reaction Ru(cymene)(chd)* → Ru(cyclo[C(C(CH3)2)CHCHC(CH3)CHCH])(chd)* + H* on Ru(10-11), chd: 1,3-cyclohexadiene, cymene: p-cymene | RPBE//rev-vdW-DF2 (remark: this method puts whole depositions too far uphill) | ΔE of reaction with adsorbates at infinite separation: -1.73 eV
surface decomposition of CH3OH* to CH2OH* + H* on the Si termination of NbSi2(10-12) | optB88-vdW//rev-vdW-DF2 (remark: not checked against measurements) | ΔE of reaction with adsorbates at infinite separation: -0.35 eV
bond-breaking step that turns adsorbed CH2N into adsorbed HCN plus hydrogen adatom on Al/Ni-terminated NiAl(110) | rev-vdW-DF2 (remark: not checked against measurements) | ΔE of reaction with adsorbates at infinite separation: 0.47 eV
HCO* → CH* + O* on the Mo/Si-terminated (110) surface of tetragonal MoSi2 | r2SCAN+rVV10//rev-vdW-DF2 (remark: not checked against measurements) | ΔE of reaction with adsorbates at infinite separation: -1.55 eV
reaction SiH4* + Br* → SiH3* + HBr* on Mo(110) precovered with 3.6 Br per nm², 1.12 nm² cell | RPBE//rev-vdW-DF2 (remark: not checked against measurements; an adsorbed state may be short-lived; it may split as it lands) | ΔE of reaction with adsorbates at infinite separation: 1.76 eV
dissociation of adsorbed CpH into adsorbed Cp and H on Al/Ir-terminated IrAl(110) | r2SCAN+rVV10//rev-vdW-DF2 (remark: not checked against measurements) | ΔE of reaction with adsorbates at infinite separation: 0.25 eV
Si0.5Ge0.5(100)-(2×1), with one H on each dimer atom, etch step (*Si)GeH3 → *SiH + GeH2(g) (GeH2 leaving; once the site has reacted with 2 H2), at the Ge that starts bonded to H at 1.53, H at 1.53, H at 1.54 and Si at 2.39 Å, whose 1.53 Å bond breaks, whose 2.39 Å bond breaks, 1.22 nm² cell | HSE06-D3(BJ)//r2SCAN+rVV10 with a ωB97M-V cluster correction (remark: r2SCAN+rVV10 missed its lab check on desorption; may include the relief of strain in an etched pit; one random arrangement of the alloy) | reaction energy (products separated): 1.90 eV
*SiH3SiH → *SiH3 + *SiH on the Si-terminated (111) facet of C54-TiSi2 | rev-vdW-DF2 (remark: not checked against measurements) | ΔE of reaction with adsorbates at infinite separation: -0.10 eV